DFT results

SevenNet-0 (machine-learned potential) run on TiMoNi2Si2 [Pmc2_1, #26] finished: shear modulus (Hill average) = 50.42 GPa, Young's modulus (Hill average) = 138.8 GPa, Poisson's ratio (Hill average) = 0.377, longitudinal speed of sound in a polycrystal = 6.140 km/s, transverse speed of sound in a polycrystal = 2.731 km/s, elastic Debye temperature = 390.2 K